MACE-MPA-0 (machine-learned potential) run on Ti3Rh3Ni2B (space group P-62m) finished: incompressibility = 198 GPa
DFT-HSE06 run on Gd3CsNa2S6 (space group C2/m) finished: incompressibility = 43 GPa
PET-OMat-S (machine-learned potential) run on Hf2ZrRuN4 (space group P4mm) finished: incompressibility = 242 GPa
DFT-HSE06 run on tetragonal CaNiZnSi₂ (space group #119) finished: incompressibility = 97 GPa
PET-OMat-S (machine-learned potential) run on trigonal Y₂LuAuZn₂ (space group #164) finished: incompressibility = 70 GPa
PET-OMat-S (machine-learned potential) run on monoclinic Ga₂CrN₃ (space group #12) finished: incompressibility = 212 GPa
PET-OMat-S (machine-learned potential) run on orthorhombic ZrTiVO (space group #71) finished: incompressibility = 124 GPa
MACE-MPA-0 (machine-learned potential) run on NbCr3 (space group Immm) finished: incompressibility = 234 GPa
DFT-PBEsol run on rhombohedral ordered Sr₀.₅Ca₁.₅Zn₃Ga (space group #160) finished: incompressibility = 53 GPa
DFT-HSE06 run on CuHg3Al8 (space group Pm-3m) finished: incompressibility = 79 GPa
DFT-PBEsol run on MgPt6Ga (space group P4/mmm) finished: incompressibility = 230 GPa
PET-MAD-S 1.6 (machine-learned potential) run on MgLa4Cu (space group P4/mmm) (remark: doubtful: it relaxed to a cell whose proportions differ from the given one's by over 8%) finished: incompressibility = 31 GPa
DFT (LDA) run on rhombohedral La₂SH₄ (space group #166) finished: incompressibility = 83 GPa
PET-OMat-S (machine-learned potential) run on rhombohedral GeCd₂Zn₃O₆ (space group #146) finished: incompressibility = 93 GPa
DFT-r2SCAN run on TiRu2Si (space group Fm-3m) finished: incompressibility = 267 GPa
rVV10 run on trigonal HfSnS₃Te (space group #156) finished: incompressibility = 34 GPa